Calculated properties

F-43m ZnTe(110) on P63/mmc MoSe2(0001) was studied in r2SCAN+rVV10, where its W$_{sep}$ equals 0.21 J m-2, its shortest film–substrate distance equals 3.56 Å and its interfacial dipole equals -0.07 eV.